DFT results

When KRhF6 [R-3] is calculated with r²SCAN, the heat of formation is -2.07 eV/atom.
We ran r²SCAN on La3Fe4Si4 [I-43m] and found that its heat of formation is -0.43 eV/atom.
We ran r²SCAN on tetragonal Nb6CrRh [I4/mmm, no. 139] and found that its heat of formation is -0.06 eV/atom.
When Sr2CuRh3O8 [Cm] is calculated with r2SCAN+U, the heat of formation is -1.58 eV/atom.
When hexagonal Zr3Ti4 [P63/m, no. 176] is calculated with r²SCAN, the heat of formation is 0.05 eV/atom.
We ran r²SCAN on hexagonal Tb8CoGa3 [P63mc, no. 186] and found that its heat of formation is -0.46 eV/atom.
When monoclinic Sr3Pt2Sn4 [C2/m, no. 12] is calculated with r²SCAN, the heat of formation is -0.81 eV/atom.
We ran r²SCAN on cubic CaLaPd4 [F-43m, no. 216] and found that its heat of formation is -0.78 eV/atom.